DFT results

Compound; Space group; lab value; Functional; Result
WPtAl; I-4m2; -; r²SCAN; "unit cell dimension a 4.081 angstrom; c 21.97 angstrom"
Au₂CuSn; R3m; -; r²SCAN; "unit cell dimension a 4.367 angstrom; c 13.75 angstrom"
AuInTe₄; P-1; -; r²SCAN; "unit cell dimension a 4.313 angstrom; b lattice parameter 6.883 angstrom; c 7.274 angstrom; crystal density 7.530 g/cc; avg. NN distance rNN 2.758 angstrom; Au–neighbour distance averaged over the 6 closest atoms 2.966 angstrom"
bcc Ta; -; a = 3.296 Å (bcc); r²SCAN; unit cell dimension a 3.309 angstrom